DFT results

| Crystal | Symmetry | Theory | Remark | Alloy formation enthalpy from the Fm-3m parent compounds TaC and WC [meV/atom] |
|---|---|---|---|---|
| W$_3$TaC$_4$ | Pm-3m | PET-OMAD-S (machine-learned potential) | doubtful: the cell and its end members may not have kept one structure | 1.828 |